First-principles data

At the r²SCAN level, Br_O in baddeleyite-type HfO₂ (lowest-energy configuration for each charge state) (remark: not checked against measurements) shows a relaxation volume of the defect with charge +3, electron chemical potential at the VBM of 11.5 Å^3, a relaxation volume in charge state +3 with the Fermi level at the conduction band minimum of 14.1 Å^3, a strain derivative of the defect formation energy, dE_f/dε, for biaxial tension in the (001) plane, q = +3, EF at the VBM of -217 meV/% and a dE^f/dε under [100] uniaxial tension, charge state +3, EF = EV of -22 meV/%. According to HSE, the Sn_Si–Al_Si center in diamond cubic Si (space group #227) (lowest-energy configuration for each charge state) has a relaxation volume in charge state 0 of 16.7 Å^3, a slope of the defect formation energy versus biaxial strain in the (001) plane (tensile positive) for charge state 0 of -128 meV/%, a lowest slope of formation energy vs. tensile strain among defect orientations, uniaxial stress along [110], charge 0 of -89 meV/% and a strain derivative of the defect formation energy for uniaxial stress along [110] (tensile strain positive), charge state 0, maximum over defect orientations of -31 meV/%. At the r²SCAN level, Al_W in Al₅W (space group #182) shows a relaxation volume V_rel calculated with a supercell of 216 lattice sites of 6.3 Å^3 and a d_min(defect–Al) of 2.77 Å. According to r²SCAN, C on O's site next to interstitial F in alpha-quartz SiO2 (space group P3221) (in its lowest form at each charge) (remark: not checked against measurements) has a relaxation volume of the defect with charge -1, electron chemical potential at the VBM of 19.8 Å^3, a relaxation volume in charge state -1 with the Fermi level at the conduction band minimum of 4.9 Å^3, a strain derivative of the defect formation energy, dE_f/dε, for biaxial tension in the (001) plane, q = -1, EF at the VBM of -109 meV/%, a lowest slope of formation energy vs. tensile strain among defect orientations, uniaxial stress along [100], charge -1, Fermi level at the valence band maximum of -63 meV/% and a max ∂E_form/∂ε for [100] uniaxial stress, tension positive, maximum taken over orientations, charge state q = -1, εF = VBM of -24 meV/%. At the HSE level, Hᵢ in CuAu-type InGaAs₂ (chemically ordered alloy, most stable configuration at every charge state) (remark: not checked against measurements) shows a relaxation volume of the defect with charge +1, electron chemical potential at the VBM of 15.1 Å^3, a relaxation volume in charge state +1 with the Fermi level at the conduction band minimum of 31.7 Å^3, a strain derivative of the defect formation energy, dE_f/dε, for biaxial tension in the (001) plane, q = +1, EF at the VBM of -111 meV/%, a minimum strain derivative of the defect formation energy over orientations, uniaxial tension along [100] of the tetragonal cell, charge state +1, Fermi level at the VBM of -76 meV/% and a formation energy change per unit tensile strain under uniaxial stress along [100] (tetragonal axes), highest value over orientations, q = +1, EF at the valence band maximum of -33 meV/%. According to r²SCAN, Hᵢ in C54 TiSi₂ (space group #70) (at the energy minimum of the migration path) (remark: a rival form or path lies close; not checked against measurements) has a relaxation volume ΔV_rel of 2.3 Å^3. According to GGA-PBEsol, Nb_Al in alpha-Al (remark: this method missed its lab check) has a relaxation volume ΔV_rel of 0.3 Å^3, a rate of change of formation energy with (111) in-plane biaxial tensile strain of -2 meV/% and a slope of defect formation energy vs. axial tensile strain, uniaxial stress in the [100] direction of 0 meV/%. According to RPBE, vanadium (V, which isn't a vacancy) on Fe's site in bcc Fe (space group Im-3m) (remark: this method missed its lab check) has a relaxation volume ΔV_rel of 3.1 Å^3, a rate of change of formation energy with (110) in-plane biaxial tensile strain of -38 meV/% and a slope of defect formation energy vs. axial tensile strain, uniaxial stress in the [100] direction of -10 meV/%. At the r²SCAN level, Pt_Al in Pt₂Al₃ (space group #164) (1-fold Wyckoff position with site symmetry -3m.) shows a relaxation volume V_rel calculated with a supercell of 135 lattice sites of 4.0 Å^3 and a Bader charge of the Pt antisite atom of -0.88 e. According to HSE, Al_La in A-La₂O₃ (lowest-energy configuration for each charge state) (remark: not checked against measurements) has a relaxation volume of the defect with charge +1, electron chemical potential at the VBM of -2.9 Å^3 and a relaxation volume in charge state +1 with the Fermi level at the conduction band minimum of -2.1 Å^3. At the HSE level, the Hᵢ–Si_Al center in α-Al₂O₃ (lowest-energy configuration for each charge state) (remark: not checked against measurements) shows a relaxation volume of the defect with charge -1, electron chemical potential at the VBM of 10.0 Å^3 and a relaxation volume in charge state -1 with the Fermi level at the conduction band minimum of 1.8 Å^3. At the r²SCAN (VASP) level, As on P's site at the coherent twin boundary on (111) in GaP (space group F-43m) (a rotation twin, charge 0) shows a ΔV_rel at a site remote from the fault plane of 4.3 Å^3. At the GGA-PBEsol level, Re on Rh's site in Rh (space group Fm-3m) (remark: this method missed its lab check) shows a relaxation volume ΔV_rel of 0.9 Å^3, a rate of change of formation energy with (111) in-plane biaxial tensile strain of -24 meV/% and a slope of defect formation energy vs. axial tensile strain, uniaxial stress in the [100] direction of -6 meV/%. According to GGA-PBEsol, the V_C–N_C center in C (space group #227) (at the energy minimum of the migration path) (remark: the same calculation in r2SCAN missed its lab check) has a relaxation volume in charge state 0 of -0.4 Å^3. At the HSE level, F on O's site in β-Ga2O3 (space group C2/m) (in its lowest form at each charge) (remark: not checked against measurements) shows a relaxation volume of the defect with charge +1, electron chemical potential at the VBM of 1.5 Å^3, a relaxation volume in charge state +1 with the Fermi level at the conduction band minimum of 8.9 Å^3, a strain derivative of the defect formation energy, dE_f/dε, for biaxial tension in the (001) plane, q = +1, EF at the VBM of -16 meV/% and a dE^f/dε under [100] uniaxial tension, charge state +1, EF = EV of 16 meV/%. According to GGA-PBEsol, Rh_Cu in theta-CuAl₂ (remark: not checked against measurements) has a relaxation volume ΔV_rel of 2.9 Å^3, a rate of change of formation energy with (001) in-plane biaxial tensile strain of -21 meV/% and a slope of defect formation energy vs. axial tensile strain, uniaxial stress in the [100] direction of -7 meV/%. According to GGA-PBEsol, Feᵢ in HfZrO₄ (space group #7) (ordered alloy, at the energy minimum of the migration path) (remark: a rival form or path lies close; not checked against measurements) has a relaxation volume of the defect with charge +3, electron chemical potential at the VBM of 14.0 Å^3 and a relaxation volume in charge state +3 with the Fermi level at the conduction band minimum of 20.7 Å^3. At the r²SCAN level, interstitial Cl in HfSi2 (space group Cmcm) (remark: a host atom left its site as it relaxed; another form has nearly the same energy) shows a relaxation volume V_rel calculated with a supercell of 216 lattice sites of 25.7 Å^3, a d_min(defect–Hf) of 2.40 Å and a Bader charge of the Cl defect atom of -0.82 e. According to r²SCAN, Nᵢ in Al₂Lu (space group #227) has a relaxation volume V_rel calculated with a supercell of 192 lattice sites of 8.7 Å^3, a d_min(defect–Al) of 1.88 Å and a Bader charge of the N defect atom of -2.24 e. According to r²SCAN, Cl_P in zinc-blende InP (space group #216) (lowest-energy configuration for each charge state) has a relaxation volume of the defect with charge +2, electron chemical potential at the VBM of 15.5 Å^3, a relaxation volume in charge state +2 with the Fermi level at the conduction band minimum of 42.8 Å^3, a strain derivative of the defect formation energy, dE_f/dε, for biaxial tension in the (001) plane, q = +2, EF at the VBM of -60 meV/% and a dE^f/dε under [110] uniaxial tension, charge state +2, EF = EV of -30 meV/%. According to HSE, the Zn_Ga–Sn_In center in InGaZnO₄ (space group #10) (ordered cation sublattice, most stable configuration taken separately for each charge state) (remark: not checked against measurements) has a relaxation volume of the defect with charge +1, electron chemical potential at the VBM of 4.2 Å^3 and a relaxation volume in charge state +1 with the Fermi level at the conduction band minimum of 7.9 Å^3. At the r²SCAN level, Pt on Ni's site in NiSi2 (space group Fm-3m) (remark: not checked against measurements) shows a relaxation volume ΔV_rel of 9.6 Å^3, a rate of change of formation energy with (001) in-plane biaxial tensile strain of -60 meV/% and a slope of defect formation energy vs. axial tensile strain, uniaxial stress in the [100] direction of -18 meV/%. According to r²SCAN, nitrogen displaced off-center from the tungsten lattice site in WSi₂ (space group #139) has a relaxation volume V_rel calculated with a supercell of 225 lattice sites of 0.5 Å^3, a d_min(defect–Si) of 1.72 Å, a Δr(N), displacement of the defect atom from the site centre of 1.23 Å and a Bader charge of the N defect atom of -2.44 e. At the r²SCAN level, Siᵢ in Ti₅Si₃ (space group #193) (in an interstitial hole (non-split), lowest formation energy among the sites found) shows a relaxation volume V_rel calculated with a supercell of 144 lattice sites of 12.3 Å^3.